Computed values

Calculations on the gas-phase reaction of PtCl2(CO)2 with SiHCl3 giving the oxidative-addition product PtH(SiCl3)Cl2(CO)2 with PBE0-D3(BJ)//ωB97X-D3(BJ) (remark: the same calculation in ωB97M-V missed its lab check on transition metals' reaction enthalpies) yield a 298 K reaction enthalpy of 32.6 kJ/mol. With rev-vdW-DF2//r2SCAN+rVV10, we obtain for the clean Co(0001) surface after uptake of 1.6 H atoms/nm² (simulation cell with a 0.63 nm² cross-section parallel to the surface) (remark: r2SCAN+rVV10 missed its lab check on level shifts) an E_vac − E_F of 5.23 eV and a work-function difference, modified minus unmodified surface of -0.01 eV. Calculations on an O atom (bonded to 2 In and 2 Zn at 1.98 to 2.18 Å) in amorphous oxide with a metal composition of In:Ga:Zn = 3:1:1 (pristine, quenched model 8) with HSE06 on r2SCAN geometries (remark: such values missed their lab check; a learned potential made the glass) yield a ¹⁷O QCC (C_Q) of 1.99 MHz. With HSE06 hybrid DFT, we obtain for Fe on Ga's site next to Ge on Ga's site in wurtzite GaN (P63mc) (charge 0, spin 2, about C1 symmetry, nucleus: Ga with 4 N at 1.91 to 1.96 Å, 3.19 Å from the atom with the most spin) (remark: the isotropic part lacks core polarization) a smallest-magnitude principal value of the ⁶⁹Ga hyperfine tensor of 6.92 MHz, an intermediate-magnitude principal value of the ⁶⁹Ga hyperfine tensor of 7.92 MHz and a ⁶⁹Ga principal hyperfine coupling constant (largest in magnitude) of 9.61 MHz. Calculations on a surface Hf atom (bonded to 6 O, and to N of the adsorbate; 1.8 Å below the adsorbate-free surface's top heavy atom; one of 2 alike) beside the adsorbed product of the step O-H* + Sn(NMe2)4 → O-Sn(NMe2)3* + HNMe2 on hydroxylated monoclinic HfO2(-111) surface (2.3 terminal OH/nm², 2.3 bridging OH/nm²) (surface coverage 0.76 nm⁻²) with r2SCAN on r2SCAN+rVV10 geometries (remark: the product may have lower forms) yield an initial-state Bader charge of Hf (no core hole) of 2.65 e. Calculations on an O atom (bonded to 3 Ga; 2.60 Å from the defect) at an O vacancy (charge +2; the missing O was bonded to 2 Ga and 1 Zn; nearest metals Zn at 2.1 Å, Ga at 2.1 Å, Ga at 2.5 Å, Ga at 3.1 Å and Ga at 3.7 Å) in amorphous GaZnO_x (Ga/Zn = 1/1) with r2SCAN meta-GGA (remark: such values missed their lab check; a learned potential made the glass; includes a lasting rearrangement of the glass) yield a ¹⁷O QCC (C_Q) of 5.51 MHz and a η (EFG) of 0.31. With HSE06 hybrid DFT, we obtain for Sb migration by the interstitial mechanism in cubic Y2O3 (Ia-3) (path: the lowest for long-range travel, charge -1) (remark: not checked against measurements) a diffusion energy barrier of 1.64 eV. With LDA on r2SCAN+rVV10 geometries, we obtain for a vacancy of O at the head-to-tail 90° domain wall on (011) in polar orthorhombic (Pca21) Hf0.5Zr0.5O2 (a twin that exchanges b and c, by the operation (a,c,b), cations ordered in planes that alternate along a, charge 0, defect at (0.25, 0.75, 0.75) of the non-polar parent's cell, 3-fold O site, one defect per 75 Å² of wall, wall moving with oxygen staying in its cation tetrahedron) (remark: not checked against measurements) a ΔE‡ for motion of the undefected domain wall, same area of wall of 0.088 eV.